First-principles data

At the WC level, Al$_{2}$GaIn$_{2}$N$_{5}$ in Cm, monoclinic (remark: doubtful: it includes the strain energy of another functional's geometry) shows a formation energy from the elements of -0.83 eV/atom. At the HISS level, Ru$_{2}$LiSi in Fm-3m, cubic (at the lattice parameters of LiCo$_{2}$Si) shows an electronic density of states near the Fermi level (within about 0.2 eV) of 0.586 states/eV per atom and an average electron speed at the Fermi level of 7.832 10⁵ m/s. At the PBEsol level, GaAu$_{2}$Mn in Fm-3m, cubic shows a lowest Γ-point phonon frequency excluding acoustic modes (imaginary reported as negative) of 84.43 cm⁻¹. At the PET-OMat-S (machine-learned potential) level, Al$_{2}$ZnCo$_{3}$ in P4/mmm, tetragonal shows a formation energy from the elements of -0.41 eV/atom.